DFT results

CaMg3Zn (P21/m), (010) surface, 4.3 Å film | HISS (remark: doubtful: it includes the strain energy of another functional's geometry) | surface energy σ 0.74 J/m2
(11-20)-oriented Cs2PbF6 surface (#164), 6.4 Å thick | GGA-PBEsol | theoretical direct gap Eg,dir 3.839 eV